First-principles data

- H-passivated Si(110) (initially one H per top-layer Si) with HCl added at a coverage of 0.8 nm⁻², recoil ejection of H from the surface, outward normal impulse on an outermost hydrogen atom bound to 1 surface silicon atom, 1.25 nm² simulation cell at 0 K: RPBE on r²SCAN geometries (remark: the same calculation in r2SCAN missed its lab check on differences between elements' cohesive energies) rigid dissociation energy for loss of neutral H (no atoms relaxed) 3.48 eV